Simulation summary

* F2 on the fluorinated (111) surface of bixbyite In2O3 carrying 3.4 bridging F atoms per nm², molecular adsorption, coverage 0.56 nm⁻²: r2SCAN+rVV10 (remark: at best metastable, as a reacted form is lower in r2SCAN+rVV10) total Bader charge summed over the adsorbate atoms, net of nuclear charge -0.37 e, shift in the local vacuum level above the surface upon adsorption 0.36 eV
* Si (space group Fd-3m), O on Si's site at the 90° Shockley partial, Burgers vector 1/6⟨112⟩, line along ⟨110⟩, glide plane (111), core structure: glide set, with the single-period reconstruction, one defect per 15.4 Å of line: HSE06 on r2SCAN geometries (remark: the same calculation in r2SCAN missed its lab check) Eb to the dislocation (q = 0, Eb > 0 attractive) 2.66 eV
* non-crystalline In-Zn oxide of metal composition In:Zn = 1:3, O atom (bonded to 2 In and 2 Zn; 3.50 Å from the defect) at interstitial H (charge -1; as a hydroxyl; nearest metals In at 2.5 Å, Zn at 2.5 Å, Zn at 2.6 Å, Zn at 2.6 Å and Zn at 2.7 Å): HSE06 on r2SCAN geometries (remark: such values missed their lab check; a learned potential made the glass; it may ionize in a larger cell; metals trap two of the electrons, and in HSE06 such forms are almost never as stable as charge +1; includes a lasting rearrangement of the glass) ¹⁷O C_Q -0.97 MHz
* an extra He atom in amorphous Ru50Ta50, in one cell, at the most stable site, with nearby atoms Ta 1.98, Ta 2.13, Ta 2.56 Å away, without zero-point energy: RPBE on rescaled r2SCAN geometries (remark: not checked against measurements; a learned potential made the glass) Es at the lowest-energy site per atom, relative to gas-phase He 2.54 eV
* a-C:H with 36 at.% H (modeled as C96H54), reaction C=C + NH3 → C(NH2)-CH of one molecule with one C=C bond, at one 1.35 Å bond picked as typical, with the attacked C bonded to 3 C, and the double bond's other C to 1 H and 2 C at angles of 120° and 124° to the bond: rev-vdW-DF2 on r2SCAN+rVV10 geometries (remark: the same calculation in r2SCAN+rVV10 missed its lab check on reaction energies; the glass is a bond-switching model) energy of the product minus that of the free molecule plus the empty glass 0.81 eV
* Hf0.5Zr0.5O2:(Ba,Nb) in the polar Pca2₁ phase, on 6.25% and 12.5% of cation sites respectively, stress-free, one Hf13Zr13Nb4Ba2O64 SQS, homogeneous ferroelectric reversal, oxygen shifting across the cation planes via the Pbcm phase: r²SCAN (remark: not checked against measurements) energy barrier for polarization reversal 89.9 meV per formula unit, energy offset of the reversed-polarization state from the starting state, without dopant migration 2.1 meV per formula unit, spontaneous polarization Ps (half the switched charge along c) 66.2 μC/cm2
* nitrided SiO2 on Si-lattice-matched strained Si0.75Ge0.25(110), O atom (bonded to 2 Si at 1.60 to 1.66 Å with an angle of 157°; 3.1 Å from the defect's centre; 0.7 Å into the amorphous SiO2 from the interface) at a Si dangling bond (backed by two Si and one Ge) (charge -1; 0.3 Å into the Si0.75Ge0.25 from the interface) in a stack: PBEsol ΔSCF on HSE06 geometries (remark: atoms' shifts narrowly missed their lab check; one small model of the interface) ΔBE(O 1s) vs. the interior mean of defect-free amorphous SiO2 -1.40 eV, ΔE_init(O 1s) relative to the mean binding energy inside defect-free a-SiO2 -0.41 eV, ΔBE(O 1s), final-state component, w.r.t. avg. BE inside defect-free a-SiO2 -0.99 eV
* bilayer of a-ZrO2 on top of a-Al2O3, O atom (bonded to 3 Zr at 1.99 to 2.64 Å; 1.6 Å from the defect's centre; 3.4 Å into the amorphous ZrO2 from the interface) at an O vacancy (charge +2; 4.2 Å into the amorphous ZrO2 from the interface) in a stack: HSE06 (remark: one small model of the interface; includes a wider rearrangement of the stack; atoms move off their sites) ground-state intrinsic atomic orbital (IAO) charge on the oxygen atom -0.83 e
* Al(C2H5)3 on the Al/Sc-terminated (111) surface of Al3Sc at an initial Br coverage of 6.9 atoms nm⁻², cell cross-section 1.16 nm^2: optB88-vdW//rev-vdW-DF2 (remark: the same calculation in rev-vdW-DF2 missed its lab check on clean surfaces; it binds differently on the clean surface) ΔΔE_ads vs. clean surface (positive = weaker binding) 0.67 eV
* reaction Cu(P(CH3)3)* → Cu* + P(CH3)3* on Al/Cu-terminated η2-CuAl(001) (axes b < c < a): r2SCAN+rVV10//rev-vdW-DF2 (remark: this method puts whole depositions too far uphill) surface reaction energy ΔE, each adsorbate in its own cell 0.50 eV
* amorphous In-Ga-Zn oxide (In:Ga:Zn = 4:1:1), O atom (bonded to 3 In and 1 Zn; 2.73 Å from the defect) at an O vacancy holding one H (charge +1; as H on metal; the missing O was bonded to 3 In and 1 Zn; nearest metals In at 2.2 Å, In at 2.3 Å, Zn at 2.5 Å, In at 2.6 Å and Ga at 3.3 Å): LAK on r2SCAN geometries (remark: such values missed their lab check; a learned potential made the glass) ¹⁷O C_Q 2.13 MHz
* gaseous Fe(C2Me2)(CO)4, name: (2-butyne)tetracarbonyliron: binary-encounter-Bethe (BEB) theory on Hartree-Fock orbitals with an ωB97M-V threshold (remark: not checked against measurements; its ionization threshold is unsure) σ_ion (total, electron impact, 50 eV) 19.1 Å², σ_ion (total, electron impact, 70 eV) 21.5 Å², σ_ion (total, electron impact, 100 eV) 22.0 Å², σ_ion (total, electron impact, 200 eV) 18.8 Å², σ_ion (total, electron impact, 500 eV) 11.8 Å², σ_ion (total, electron impact, 1000 eV) 7.38 Å²
* InGaZnO4 (amorphous, initially bare) after O → S substitution at 7.7 nm⁻², reaction O(surface) + H2S(g) → S(surface) + H2O(g), 1.16 nm^2 surface supercell: r2SCAN+rVV10 (remark: not checked against measurements; a rebuilt layer, which a real surface needn't reach; one patch of a glass that a learned potential made; the slab may be too thin) average reaction energy from zero to this coverage -0.99 eV, mean reaction energy between 6.0 nm⁻² and this coverage -0.76 eV
* C (space group Fd-3m), Ge on C's site next to N on C's site, charge 0, spin 1/2, about Cs symmetry, nucleus: C with 4 C at 1.49 to 1.55 Å, 1.49 Å from the atom with the most spin, mean of 2 alike: PBEsol on HSE06 geometries isotropic ¹³C hyperfine coupling constant -18.0 MHz, b(¹³C) (where A∥ = a + 2b) 1.14 MHz, Voronoi spin population of the atom 0.006 electrons
* non-crystalline Ga-Zn oxide of metal composition Ga:Zn = 1:5, Zn atom (bonded to 4 O; 3.41 Å from the defect) at an O vacancy (charge 0; the missing O was bonded to 1 Ga and 3 Zn; nearest metals Zn at 1.4 Å, Zn at 1.8 Å, Zn at 1.9 Å, Ga at 3.0 Å and Zn at 3.4 Å): LAK on r2SCAN geometries (remark: such values missed their lab check; a learned potential made the glass; includes a lasting rearrangement of the glass) ⁶⁷Zn quadrupolar coupling constant C_Q 31.7 MHz
* zincblende SiGe (space group F-43m, #216), silver on the silicon site (Ag_Si), an ordered alloy, charge -1, spin 1, about C3v symmetry, nucleus: Ag with 4 Ge at 2.44 to 2.51 Å, part of the defect and with the most spin: r2SCAN on HSE06 geometries (remark: the ground state is unsure) Voronoi spin population of the atom 0.277 electrons
* a shorted capacitor of polar (Pca21) ZrO2 (001) between Mo(110) electrodes, 8 cation planes thick, bcc Mo strained to fit the film, abrupt single-domain model, polarization counted from cubic fluorite, with 1/2 O removed for each outermost cation at its top interface, polarized toward the top interface: PBEsol on r2SCAN+rVV10 geometries (remark: not checked against measurements; includes any change in the interface's reconstruction) uncorrected ΔE_red (stoichiometric → reduced interface, vs. O2 at 0 K) 4.36 eV per O removed
* bare Cu2O(111), surface Cu atom (bonded to O; 1.1 Å below the adsorbate-free surface's top heavy atom; one of 4 alike) beside reacted SiHMe3 (split into C3H9Si (on O) and OH (with O from the slab, with no bond to the surface)), coverage 0.81 per nm²: HSE06 ΔSCF on r2SCAN+rVV10 geometries (remark: its lab check passed, but had no case like this; another termination may be more stable; the surface is metastable, as it has a lower form; includes a rearrangement of the slab; its calibration, in a metal, may not carry over; other products may be lower; less sure for a transition metal in a compound) Cu 2p3/2 core ionization energy (relative to the vacuum level of the surface with no adsorbate, calibrated using one experimental peak) 937.69 eV
* unsupported 8-cation-layer (011) slab cleaved from ferroelectric o-Hf0.5Zr0.5O2 (Pca21), c-axis polarization, plane-by-plane Hf/Zr alternation, 2 extra F⁻ on the + surface and as many F in place of O on the − surface per 37 Å² cell: r2SCAN on r2SCAN+rVV10 geometries (remark: not checked against measurements; includes the effect of the field from its faces' net charge; it may have no barrier to the lower form; only metastable) excess energy normalised to surface area, averaged over both sides, taking the crystal and free HF and H2O at 0 K as zero 0.673 J/m2, energy with respect to the bulk monoclinic (P21/c) phase and isolated HF and H2O molecules at 0 K 251.5 meV per cation
* reaction Rh(acac)3* → Rh(acac)2* + acac* on Rh(211) predosed with 5.6 NH per nm², 1.78 nm² cell, acac: acetylacetonate: rev-vdW-DF2 (remark: DFT didn't follow the whole path) length of the breaking Rh-O bond in the transition state 2.04 Å, imaginary frequency of the transition state (magnitude, rigid slab) 80 cm-1, transition-state net Bader charge of the adsorbate -0.28 e, ZPE correction to Ea,fwd -0.04 eV
* zircon (ZrSiO4), complex of phosphorus on the silicon site and an oxygen vacancy (P_Si–V_O), charge 0, spin 1/2, about Cs symmetry, nucleus: Zr with 7 O at 2.12 to 2.28 Å, 3.67 Å from the atom with the most spin: DD-PBE0 on HSE06 geometries Voronoi spin population of the atom 0.149 electrons
* Ti3AlC(001)/a-HfO2/Ti3AlC(001) stack, O atom (bonded to 1 Ti at 1.98 Å and 2 Hf at 2.02 to 2.06 Å; 4.1 Å from the defect's centre; 2.0 Å into the amorphous HfO2 from the electrode's outer plane) at O on C's site (2.0 Å into the electrode from the electrode's outer plane) in a stack: r2SCAN ΔSCF (remark: atoms' shifts narrowly missed their lab check; one small model of the interface; the stack's own moments are left out; the oxide's binding energies are probably too high) O 1s BE (vs. EF, calibrated to one measured line) 530.94 eV
* Ru (space group P6_3/mmc, #194), complex of an interstitial N atom and a substitutional P_Ru defect, 96-site supercell, pair distance 1.67 Å, no shared host neighbors, N coordinated to 3 Ru: r²SCAN (remark: not checked against measurements; the interaction reaches far, so further shells and periodic images may matter) binding energy of the complex (positive if association is favoured) 1.155 eV
* non-crystalline In-Ga oxide of metal composition In:Ga = 1:2, O atom (bonded to 1 In and 2 Ga; 3.57 Å from the defect) at interstitial H (charge -1; as H on metal; nearest metals Ga at 1.7 Å, In at 1.9 Å, Ga at 3.0 Å, Ga at 3.3 Å and In at 3.3 Å): LAK on r2SCAN geometries (remark: such values missed their lab check; a learned potential made the glass; usually not the lowest form at this charge) ¹⁷O C_Q 4.67 MHz
* lone gallium adatom on suspended monolayer 1H-MoTe2 with one oxygen dopant replacing an Te atom of the upper face, at the saddle point for penetration through the sheet: r2SCAN+rVV10 z − z_mid, with z_mid the mid-plane of the sheet -2.42 Å, Bader charge on the Ga atom 0.34 e, Hirshfeld moment on Ga 0.03 μ_B, total magnetisation 1 μ_B, shortest Ga–Te interatomic distance 2.50 Å, shortest Ga–Mo interatomic distance 2.74 Å
* gas-phase HI activation by Ir(CH2CHCH2)(CO)2 through oxidative addition to yield IrH(CH2CHCH2)I(CO)2: ωB97X-D3(BJ) S(TS) − S(separated reactants) at 298 K and 1 bar on the singlet spin surface -152.9 J/(mol K), ΔE_ZPE (singlet TS minus separated reactants) 4.4 kJ/mol
* a free-standing (001) film of 6 cation layers cut from monoclinic (P21/c) HfO2, 2×1 cell, bare, doped with 2 In for Hf and 1 O vacancy per 53 Å² cell, dopants in the outermost cation layer: LDA on r2SCAN+rVV10 geometries (remark: not checked against measurements) E_sol per In (bixbyite In2O3 → monoclinic HfO2) -0.117 eV per In, doping-induced change in the vacuum level difference (dopant-side surface minus opposite surface) -0.05 eV
* amorphous SiO2 with 4.1 F per nm², C atom (bonded to H, C and N; one of 2 alike) of intact adsorbed 1,3-dimethylimidazol-2-ylidene, coverage 0.69 per nm²: HSE06 ΔSCF on r2SCAN+rVV10 geometries (remark: its lab check passed, but had no case like this; one small patch, and a learned potential made the glass; the surface is metastable, as it has a lower form) C 1s core ionization energy (relative to the vacuum level of the surface with no adsorbate, calibrated using one experimental peak) 292.09 eV
* non-crystalline In-Ga oxide of metal composition In:Ga = 1:1, O atom (bonded to 4 In; 3.08 Å from the defect) at interstitial H (charge -1; as a hydroxyl; nearest metals Ga at 2.3 Å, Ga at 2.5 Å, In at 2.5 Å, In at 3.2 Å and In at 3.2 Å): LAK on r2SCAN geometries (remark: such values missed their lab check; a learned potential made the glass; metals trap two of the electrons, and in HSE06 such forms are almost never as stable as charge +1; includes a lasting rearrangement of the glass; the sign means little, as η is near 1) ¹⁷O C_Q -2.79 MHz
* gas-phase reaction Ru(cyclo[CHCHCHCHN])(EtCp) + Si(OH)3(Si(OH)3) → Ru(cyclo[CHCHCHCHN])(Si(OH)3) + Si(OH)3(cyclo[C(CH2CH3)CHCHCHCH]), second reactant: a molecular model of an oxygen vacancy, which is an Si-Si bond; surface modeled: silica: ωB97X-D3(BJ) ΔSTS (298 K, 1 bar, singlet, step 1 of 2, vs. separated reactants) -231.3 J/(mol K), zero-point vibrational energy (ZPVE) of the transition state relative to the separated reactants for singlet step 1 of 2 9.7 kJ/mol
* amorphous indium gallium zinc oxide with an atomic ratio of In:Ga:Zn = 2:1:1, In atom (neighbours O at 2.14, 2.16, 2.16, 2.18 and 2.20 Å; H at 1.92 Å; nearest metal Zn at 2.86 Å; 1.92 Å from the defect) at an O vacancy holding one H (charge +1; as H on metal; the missing O was bonded to 3 In and 1 Zn; nearest metals In at 2.0 Å, Zn at 2.0 Å, In at 2.3 Å, In at 2.4 Å and Ga at 3.2 Å): r²SCAN (remark: not checked against measurements; a learned potential made the glass; without the cell's charged background, about 0.2 eV higher per unit of positive charge; with the core hole its sign may differ) In 1s XPS binding energy shift (initial-state approximation) referenced to the mean of all In sites in the defect-free film -0.11 eV, In 1s binding energy shift without final-state effects, relative to the same atom in the absence of the defect 0.52 eV
* Ru vacancy in a stack of amorphous Al2O3 between Ru(0001) electrodes, electrode site coordinated to 12 Ru, 4.2 Å in from interface 1, density per area 10.5×10¹³ cm⁻²: r²SCAN (remark: one site in one model; only its sign was checked against measurements) change in electron barrier height, ΔΦB,n (positive = higher EWF) 0.00 eV